Simulation summary

We ran r²SCAN on the substitutional-interstitial V-N pair (V on the Cu site) in cubic Cu (Fm-3m) (3.04 Å pair in a 108-site cell, 3 host atoms common to both first shells, N–Cu coordination number 6) and found that its change in the relaxation volume on pairing is -0.2 Å³, its largest displacement of a host atom is 0.18 Å, its Bader charge of V is 1.02 e, its shortest V-Cu distance is 2.54 Å, its displacement of V off the lattice site is 0.03 Å and its Bader charge of N is -1.21 e.
When the Cl-N pair (Cl on Mo's site and interstitial N) in Mo (Im-3m) (108-site supercell, 3.79 Å apart, sharing no host neighbours, N beside 6 Mo) is calculated with r²SCAN, the change in the relaxation volume on pairing is 0.1 Å³, the largest displacement of a host atom is 0.38 Å, the Bader charge of Cl is -0.79 e, the shortest Cl-Mo distance is 2.50 Å, the displacement of Cl off the lattice site is 0.42 Å and the Bader charge of N is -1.52 e.